{"compound": "β-silicon nitride", "system": "nitrogen-site phosphorus, N(6h) site, charge -2, P displaced off the lattice site, without free-carrier scattering, 1e20 cm⁻³ defects", "method": "PBEsol (partly with r²SCAN force constants) + T-matrix and Boltzmann transport", "remark": "the same calculation in r2SCAN missed its lab check on dopants that give free carriers; this method makes the pure crystal's conductivity far too high", "average defect scattering rate of 2 THz phonons from mass contrast alone [ns⁻¹]": 0.064, "average defect scattering rate of 3 THz phonons from mass contrast alone [ns⁻¹]": 0.53, "average defect scattering rate of 4 THz phonons from mass contrast alone [ns⁻¹]": 1.4, "average defect scattering rate of 6 THz phonons from mass contrast alone [ns⁻¹]": 30, "average defect scattering rate of 8 THz phonons from mass contrast alone [ns⁻¹]": 33, "average defect scattering rate of 12 THz phonons from mass contrast alone [ns⁻¹]": 23}
{"compound": "α-gallium oxide", "space_group": "R-3c", "system": "gallium-site chromium, charge state 0, 3 unpaired spins, defect concentration 1e20 cm⁻³", "method": "r²SCAN + T-matrix and Boltzmann transport", "remark": "this method missed its lab check; leaves out scattering by the defect's spin or reorientation", "average defect scattering rate of 1.5 THz phonons from mass contrast alone [ns⁻¹]": 0.016, "average defect scattering rate of 2 THz phonons from mass contrast alone [ns⁻¹]": 0.053, "average defect scattering rate of 3 THz phonons from mass contrast alone [ns⁻¹]": 0.35, "average defect scattering rate of 4 THz phonons from mass contrast alone [ns⁻¹]": 2.2, "average defect scattering rate of 6 THz phonons from mass contrast alone [ns⁻¹]": 6.9, "average defect scattering rate of 8 THz phonons from mass contrast alone [ns⁻¹]": 10}
{"compound": "zinc-blende GeSi", "space_group": "F-43m", "system": "silicon-site iron, ordered structure, charge state -2, 4 unpaired electrons, free-carrier scattering neglected, defect concentration 1 × 10²⁰ cm⁻³", "method": "r²SCAN + T-matrix and Boltzmann transport", "remark": "this method missed its lab check on dopants that give free carriers; leaves out scattering by the defect's spin or reorientation; the real, disordered material conducts heat much less well", "average defect scattering rate of 0.5 THz phonons from mass contrast alone [ns⁻¹]": 0.0014, "average defect scattering rate of 1 THz phonons from mass contrast alone [ns⁻¹]": 0.025, "average defect scattering rate of 1.5 THz phonons from mass contrast alone [ns⁻¹]": 0.16, "average defect scattering rate of 2 THz phonons from mass contrast alone [ns⁻¹]": 0.75, "average defect scattering rate of 3 THz phonons from mass contrast alone [ns⁻¹]": 8.7, "average defect scattering rate of 4 THz phonons from mass contrast alone [ns⁻¹]": 5.4}
{"compound": "4H-silicon carbide", "system": "carbon-site lanthanum, 4H phase, 1×10²⁰ cm⁻³ of off-center La_C(h) in the +3 charge state, without electron-phonon scattering", "method": "HSE06 (partly with r²SCAN force constants) + T-matrix and Boltzmann transport", "remark": "the same calculation in r2SCAN missed its lab check on dopants that give free carriers; from a small supercell, whose images affect the defect strongly", "average defect scattering rate of 2 THz phonons from mass contrast alone [ns⁻¹]": 2.0, "average defect scattering rate of 3 THz phonons from mass contrast alone [ns⁻¹]": 18, "average defect scattering rate of 4 THz phonons from mass contrast alone [ns⁻¹]": 170, "average defect scattering rate of 6 THz phonons from mass contrast alone [ns⁻¹]": 220, "average defect scattering rate of 8 THz phonons from mass contrast alone [ns⁻¹]": 73, "average defect scattering rate of 12 THz phonons from mass contrast alone [ns⁻¹]": 77}
{"compound": "indium arsenide", "system": "arsenic-site bromine, q = +2, defect density 1×10²⁰ cm⁻³, without phonon-carrier scattering", "method": "r²SCAN + T-matrix and Boltzmann transport", "remark": "this method missed its lab check on dopants that give free carriers; the host's gap nearly or wholly closes in this functional", "average defect scattering rate of 0.5 THz phonons from mass contrast alone [ns⁻¹]": 0.00012, "average defect scattering rate of 1 THz phonons from mass contrast alone [ns⁻¹]": 0.0032, "average defect scattering rate of 1.5 THz phonons from mass contrast alone [ns⁻¹]": 0.049, "average defect scattering rate of 2 THz phonons from mass contrast alone [ns⁻¹]": 0.035}
{"compound": "indium gallium zinc oxide", "space_group": "R3m", "system": "gallium-site antimony, ordered approximant, net defect charge +2 e, 1×10²⁶ defects/m³, e-ph scattering omitted", "method": "HSE06 (partly with r²SCAN force constants) + T-matrix and Boltzmann transport", "remark": "the same calculation in r2SCAN missed its lab check on dopants that give free carriers; the real, disordered material conducts heat much less well", "average defect scattering rate of 1.5 THz phonons from mass contrast alone [ns⁻¹]": 0.33}
{"compound": "germanium", "system": "substitutional niobium atom, neutral charge state, 1 unpaired electron, off-site Nb, resembling a vacancy–interstitial pair, defect concentration 1 × 10²⁰ cm⁻³", "method": "r²SCAN + T-matrix and Boltzmann transport", "remark": "this method missed its lab check; leaves out scattering by the defect's spin or reorientation; rough, as its electronic state depends on the k-points", "average defect scattering rate of 0.5 THz phonons from mass contrast alone [ns⁻¹]": 0.00086, "average defect scattering rate of 1 THz phonons from mass contrast alone [ns⁻¹]": 0.016, "average defect scattering rate of 1.5 THz phonons from mass contrast alone [ns⁻¹]": 0.13, "average defect scattering rate of 2 THz phonons from mass contrast alone [ns⁻¹]": 1.2, "average defect scattering rate of 3 THz phonons from mass contrast alone [ns⁻¹]": 2.1, "average defect scattering rate of 4 THz phonons from mass contrast alone [ns⁻¹]": 0.80}
{"compound": "monoclinic zirconia", "space_group": "P21/c", "system": "zirconium-site magnesium, q = -2, defect density 1×10²⁰ cm⁻³, without phonon-carrier scattering", "method": "HSE06 (partly with r²SCAN force constants) + T-matrix and Boltzmann transport", "remark": "the same calculation in r2SCAN missed its lab check on dopants that give free carriers; the host's anharmonic force constants fit less well than usual", "average defect scattering rate of 8 THz phonons from mass contrast alone [ns⁻¹]": 49}
{"compound": "C", "space_group": "Fd-3m", "system": "Y on C's site, charge +1, no free-carrier scattering, 1e20 defects/cm³", "method": "r²SCAN + T-matrix and Boltzmann transport", "remark": "this method missed its lab check on dopants that give free carriers; rough, as its electronic state depends on the k-points; rough, as a distortion around the defect is nearly unstable; its structure depends on the supercell's size", "average defect scattering rate of 4 THz phonons from mass contrast alone [ns⁻¹]": 2.7, "average defect scattering rate of 6 THz phonons from mass contrast alone [ns⁻¹]": 29, "average defect scattering rate of 8 THz phonons from mass contrast alone [ns⁻¹]": 410, "average defect scattering rate of 12 THz phonons from mass contrast alone [ns⁻¹]": 160, "average defect scattering rate of 16 THz phonons from mass contrast alone [ns⁻¹]": 67, "average defect scattering rate of 24 THz phonons from mass contrast alone [ns⁻¹]": 76}
{"compound": "zinc telluride", "system": "tellurium-site arsenic, q = -1, defect density 1×10²⁰ cm⁻³, without phonon-carrier scattering", "method": "r²SCAN + T-matrix and Boltzmann transport", "remark": "this method missed its lab check on dopants that give free carriers", "average defect scattering rate of 0.5 THz phonons from mass contrast alone [ns⁻¹]": 0.015, "average defect scattering rate of 1 THz phonons from mass contrast alone [ns⁻¹]": 0.31, "average defect scattering rate of 1.5 THz phonons from mass contrast alone [ns⁻¹]": 2.9, "average defect scattering rate of 2 THz phonons from mass contrast alone [ns⁻¹]": 7.7}